DFT results

Calculations on the (001) surface of Ta3MoNi2 (Fmm2) (no spin) with r²SCAN yield a surface energy of 2.94 J/m2. With r2SCAN+rVV10, we obtain for the (10-11) surface of BaSn2Te2 (P-3m1) a surface energy of 0.46 J/m2.